Computed values

Calculations on CoNiBe2 (Fm-3m, #225) with r2SCAN yield a ρ of 6.60 g cm⁻³, a formation energy with respect to competing phases of -4 meV/atom, an atomisation energy per atom of 4.60 eV/atom and a DOS at the Fermi level of 0.33 per eV per atom. Calculations on K3MnO4 (I-42m, #121) with r²SCAN+U yield a ρ of 2.69 g cm⁻³. When K3MnO4 (phase not stated) is measured, the density is 2.78 g/cm³.